## Zn4AuZr (P6/mmm)
PET-MAD-S 1.6 (machine-learned potential) results
remark: without LO-TO splitting
ω_max(Γ): 232 cm-1

## SnMgO3 (P2_1/m), -0.8% uniaxial strain parallel to [010]
GGA-PBEsol results
remark: without LO-TO splitting
ω_max(Γ): 699 cm-1

## Sn3Ni2 (P-3m1)
MACE-MPA-0 (machine-learned potential) results
remark: without LO-TO splitting
ω_max(Γ): 161 cm-1

## Ni2LaAlAs2 (P-3m1)
HSE results
remark: without LO-TO splitting
ω_max(Γ): 270 cm-1

## Pb3S2Te (P-3m1)
r²SCAN results
remark: without LO-TO splitting
ω_max(Γ): 222 cm-1

## ordered AuBr0.5I0.5 (P-42_1m), at 1 GPa
r2SCAN+D3(BJ) results
remark: without LO-TO splitting
ω_max(Γ): 232 cm-1

## PbSrBa2Se4 (P2/m)
GGA-PBEsol results
remark: without LO-TO splitting
ω_max(Γ): 143 cm-1

## Mg2AlNbO6 (R3)
MACE-MPA-0 (machine-learned potential) results
remark: without LO-TO splitting
ω_max(Γ): 766 cm-1

## CdPtW (P4/nmm)
r²SCAN results
remark: without LO-TO splitting
ω_max(Γ): 216 cm-1

## Mn2FeNi (Pmm2)
r²SCAN results
remark: without LO-TO splitting
ω_max(Γ): 333 cm-1

## GaAgCaTe3 (Cm)
PET-MAD-S 1.6 (machine-learned potential) results
remark: without LO-TO splitting
ω_max(Γ): 214 cm-1

## ZrTiNbN3 (P3m1)
MACE-MPA-0 (machine-learned potential) results
remark: without LO-TO splitting
ω_max(Γ): 498 cm-1